First-principles data

With PW91, we obtain for CuPt-ordered In$_{0.5}$Ga$_{0.5}$P (uniaxial [0001] strain of +0.5%) a m$_h$* (harmonic average over directions) of 0.130 m0, a total energy per atom referenced to zero strain of 0.222 meV atom⁻¹ and a longitudinal stress in uniaxial tension (+) or compression (−) of 0.617 GPa.
Calculations on SiO2 (Pccn) (+3% biaxial strain in the (100) plane) with DFT-PBEsol yield a m$_h$* (harmonic average over directions) of 2.733 m0, a total energy per atom referenced to zero strain of 14.74 meV atom⁻¹ and a ⟨σ$_∥$⟩ (tension positive) of 5.815 GPa.
Calculations on strontium titanium trioxide (Amm2, No. 38) with DFT-PBEsol (remark: doubtful) yield a m$_h$* (harmonic average over directions) of 1.113 m0.
With DFT-PBE, we obtain for InBN$_2$ (P3m1, No. 156) a m$_h$* (harmonic average over directions) of 0.348 m0.
Calculations on ordered ZnS$_{0.25}$Se$_{0.5}$Te$_{0.25}$ (Ama2, No. 40) with DFT-PBE yield a m$_h$* (harmonic average over directions) of 0.232 m0 and a ΔE relative to the I$\bar{4}$ configuration of 3.618 meV atom⁻¹.
Calculations on TlAlH$_4$ (I4/mcm, No. 140) (+4.5% (001) biaxial strain, out-of-plane dimension fixed) with DFT-PBE yield a m$_h$* (harmonic average over directions) of 0.427 m0, a total energy per atom referenced to zero strain of 10.22 meV atom⁻¹ and a ⟨σ$_∥$⟩ (tension positive) of 2.864 GPa.
Calculations on InAlO$_3$ (R32, No. 155) ((0001)-plane biaxial strain: +0.5%) with DFT-PBEsol (remark: doubtful) yield a m$_h$* (harmonic average over directions) of 1.761 m0.
Calculations on ilmenite-type lithium metatantalate (R$\bar{3}$, No. 148) with DFT-PBE yield a m$_h$* (harmonic average over directions) of 1.743 m0.